1. monoclinic hafnium oxide, nearest-neighbor F_O–F_O pair, charge -1, spin 1/2, on the O site with 3 Hf at a mean 2.08 Å and the O site with 3 Hf at a mean 2.08 Å, about C1 symmetry, nucleus: Hf with 6 O at 2.03 to 2.39 Å and 1 F at 2.33 Å, 3.56 Å from the atom with the most spin: HSE06 (remark: hardly checked against measurements for such a metal; the orbital term is left out, and may be large; the isotropic part lacks core polarization) principal ¹⁷⁷Hf hyperfine value (smallest in size) -32.6 MHz, principal ¹⁷⁷Hf hyperfine value (middle in size) -33.8 MHz, principal ¹⁷⁷Hf hyperfine value (largest in size) -37.3 MHz